cluster of 3 In atoms on the bare AlN(10-10) surface, adsorbed without reacting with the surface by r²SCAN+rVV10 (remark: this method missed its lab check) → energy of the heaped or upright form less the flat-lying form 1.04 eV
Ag_2 cluster on low-cristobalite SiO2(101) with 4.9 single silanol groups per square nanometre, adsorbed without reacting with the surface by r²SCAN+rVV10 (remark: this method missed its lab check; the flat form isn't level) → energy of the heaped or upright form less the flat-lying form -0.01 eV